DFT results

A-lanthanum sesquioxide, substitutional Al impurity at the La site, charge -1, spin 1/2, about Cs symmetry, nucleus: La with 7 O at 2.32 to 2.73 Å, 3.86 Å from the atom with the most spin, mean of 2 alike by hybrid DFT (HSE06) (remark: hardly checked against measurements for such a metal; the cell is far too small for this state; the orbital term is left out, and may be large; the isotropic part lacks core polarization) => isotropic ¹³⁹La hyperfine coupling a 20.7 MHz, axial ¹³⁹La hyperfine coupling b (A∥ = a + 2b) -0.35 MHz